Simulation summary

r2SCAN with a full core hole predicts that an O atom (of a hydroxyl; neighbours Zn at 1.97 Å (which has 5 O), In at 2.13 Å (6 O); H at 0.984 Å; 0.98 Å from the defect) at interstitial H (charge +1; as a hydroxyl; nearest metals Zn at 2.3 Å, In at 2.6 Å, Ga at 2.6 Å, Zn at 2.7 Å and In at 3.0 Å) in amorphous InGaZnO$_4$ quenched at 270 K/ps (broadening width 1 eV, energies corrected to reproduce the experimental peak in ZnO) (remark: not checked against measurements; a learned potential made the glass) has an O K-edge absorption intensity at the top of peak 1 of 4 (as a cross section) of 0.71 Mb, a σ$_{abs}$ at O K-edge peak 2 of 4 of 0.97 Mb, an absolute height of the 3rd of 4 oxygen K-edge absorption peaks of 1.20 Mb and a cross section at the 4th of 4 maxima in the O K-edge XANES of 0.44 Mb.
r2SCAN with a full core hole predicts that an O atom (neighbours Ga at 1.89 Å (which has 4 O), Zn at 2.04 Å (4 O), In at 2.13 Å (6 O), In at 2.44 Å (6 O)) in amorphous In-Ga-Zn oxide (In:Ga:Zn = 5:1:6) (defect-free, quenched sample 1, 1 eV broadening, energy scale calibrated to ZnO's measured peak) (remark: not checked against measurements; a learned potential made the glass) has an O K-edge absorption intensity at the top of peak 1 of 3 (as a cross section) of 1.04 Mb, a σ$_{abs}$ at O K-edge peak 2 of 3 of 0.92 Mb and an absolute height of the 3rd of 3 oxygen K-edge absorption peaks of 0.37 Mb.
r2SCAN with a full core hole gives an O atom (neighbours Ga at 1.82 Å (which has 4 O), Zn at 1.94 Å (4 O), In at 2.19 Å (5 O)) in amorphous phase of In-Ga-Zn-O with 1:1:2 cation stoichiometry (quench 3, defect-free, rearranged to lower energy, 1 eV broadening, energies calibrated to expt. ZnO peak) (remark: not checked against measurements; a learned potential made the glass) a σ$_{peak}$ of the O K-edge absorption (single peak) of 1.21 Mb.
LAK with a full core hole on r2SCAN geometries gives an O atom (neighbours Ga at 1.83 Å (which has 4 O), Ga at 1.91 Å (5 O), Ga at 1.94 Å (5 O)) in amorphous form of Ga$_2$O$_3$ (quenched, defect-free, sample ID 3, 1 eV broadening applied, energy calibrant: measured ZnO peak) (remark: not checked against measurements; a learned potential made the glass) an O K-edge absorption intensity at the top of peak 1 of 3 (as a cross section) of 1.31 Mb, a σ$_{abs}$ at O K-edge peak 2 of 3 of 0.69 Mb and an absolute height of the 3rd of 3 oxygen K-edge absorption peaks of 0.84 Mb.
r2SCAN with half a core hole gives an O atom (neighbours In at 2.09 Å (which has 4 O), Zn at 2.22 Å (5 O), In at 2.22 Å (5 O), In at 2.28 Å (6 O)) in amorphous In-Ga-Zn oxide (In:Ga:Zn = 4:1:1) (defect-free, quenched sample 4, 1 eV broadening, energy scale calibrated to ZnO's measured peak) (remark: not checked against measurements; a learned potential made the glass) an O K-edge absorption intensity at the top of peak 1 of 4 (as a cross section) of 1.22 Mb, a σ$_{abs}$ at O K-edge peak 2 of 4 of 1.20 Mb, an absolute height of the 3rd of 4 oxygen K-edge absorption peaks of 0.78 Mb and a cross section at the 4th of 4 maxima in the O K-edge XANES of 0.37 Mb.
r2SCAN with a full core hole predicts that an O atom (of a hydroxyl; neighbours Ga at 1.90 Å (which has 4 O), Zn at 1.99 Å (4 O); H at 0.966 Å; 0.97 Å from the defect) at interstitial H (charge +1; as a hydroxyl; nearest metals Ga at 2.4 Å, Zn at 2.5 Å, Zn at 2.6 Å, Zn at 3.1 Å and Ga at 3.2 Å) in amorphous phase of In-Ga-Zn-O with 5:1:3 cation stoichiometry (broadening width 1 eV, energies corrected to reproduce the experimental peak in ZnO) (remark: not checked against measurements; a learned potential made the glass; includes a lasting rearrangement of the glass) has an O K-edge absorption intensity at the top of peak 1 of 3 (as a cross section) of 1.43 Mb, a σ$_{abs}$ at O K-edge peak 2 of 3 of 0.86 Mb and an absolute height of the 3rd of 3 oxygen K-edge absorption peaks of 0.45 Mb.
r2SCAN with a full core hole gives an O atom (neighbours Ga at 1.83 Å (which has 4 O), Ga at 1.89 Å (4 O), Zn at 2.01 Å (4 O)) in amorphous phase of In-Ga-Zn-O with 1:3:2 cation stoichiometry (quenched, defect-free, sample ID 4, 1 eV broadening applied, energy calibrant: measured ZnO peak) (remark: not checked against measurements; a learned potential made the glass) an O K-edge absorption intensity at the top of peak 1 of 2 (as a cross section) of 1.03 Mb and a σ$_{abs}$ at O K-edge peak 2 of 2 of 1.10 Mb.
r2SCAN with a full core hole predicts that an O atom (neighbours In at 2.02 Å (which has 5 O), In at 2.04 Å (5 O), In at 2.15 Å (4 O); 3.19 Å from the defect) at an O vacancy (charge 0; the missing O was bonded to 2 In and 1 Ga; nearest metals In at 1.7 Å, In at 1.8 Å, Ga at 2.2 Å, In at 3.6 Å and Zn at 3.8 Å) in amorphous phase of In-Ga-Zn-O with 10:1:1 cation stoichiometry (broadening width 1 eV, energies corrected to reproduce the experimental peak in ZnO) (remark: not checked against measurements; a learned potential made the glass; it may ionize in a larger cell) has an O K-edge absorption intensity at the top of peak 1 of 4 (as a cross section) of 0.83 Mb, a σ$_{abs}$ at O K-edge peak 2 of 4 of 0.62 Mb, an absolute height of the 3rd of 4 oxygen K-edge absorption peaks of 0.66 Mb and a cross section at the 4th of 4 maxima in the O K-edge XANES of 0.43 Mb.